Substitutional neodymium on the cadmium site in Cd2SeS (P-4m2) was studied in HSE06 (remark: 4f levels left out), where its transition level above valence band (+1/0) equals 1.74 eV and its transition level below conduction band (+1/0) equals 0.02 eV. F on O's site next to Y on Zr's site in monoclinic ZrO2 (P21/c) was studied in PBE0, where its transition level above valence band (+1/0) equals 0.65 eV and its transition level above valence band (0/-1) equals 5.58 eV. The complex formed by substitutional calcium on the hafnium site and substitutional lutetium on the hafnium site in baddeleyite-type HfO2 was studied in HSE06 (remark: the host may rearrange around Ca_Hf–Lu_Hf(+2); the host may rearrange around Ca_Hf–Lu_Hf(+1)), where its transition level above valence band (+2/+1) equals 0.25 eV and its transition level below conduction band (+2/+1) equals 5.44 eV. A copper-on-zinc antisite in AgCuZnSiTe4 (I-4) was studied in HSE06, where its transition level above valence band (0/-1) equals 0.04 eV and its transition level below conduction band (0/-1) equals 0.94 eV. A tellurium vacancy in CsLiHgTe2 (I-4m2) was studied in r²SCAN+rVV10 with HSE06 band edges, where its transition level above valence band (+2/0) equals 0.56 eV, its transition level below conduction band (+2/0) equals 0.94 eV, its transition level above valence band (0/-1) equals 1.26 eV, its transition level below conduction band (0/-1) equals 0.24 eV, its transition level above valence band (-1/-2) equals 1.28 eV and its transition level below conduction band (-1/-2) equals 0.22 eV. Substitutional germanium on the antimony site in Zr2Pt2GaSb (I-42d) was studied in r²SCAN with HSE06 band edges, where its transition level above valence band (0/-1) equals 0.04 eV and its transition level below conduction band (0/-1) equals 1.36 eV. Within HSE06, an aluminum vacancy in monoclinic AlNbO4 (C2/m) is found to have a transition level above valence band (-2/-3) of 2.09 eV and a transition level below conduction band (-2/-3) of 2.58 eV. Within HSE06, N on S's site in BaCu2GeS4 (P3121) (site 6c at 0.09 0.76 0.5) is found to have a transition level above valence band (0/-1) of 0.60 eV and a transition level below conduction band (0/-1) of 1.78 eV.